| Compound | Symmetry | System | Theory | Remark | Density of states within about 0.2 eV of the Fermi level [states/eV per atom] |
|---|---|---|---|---|---|
| BaMgAu2Zn2 | P-3m1 | (10-10) surface, 11.7 Å film | PBEsol | doubtful | 0.420 |
| Ba1 Sc1 Si1 | P4/nmm, no. 129 | - | HSE06 | - | 0.617 |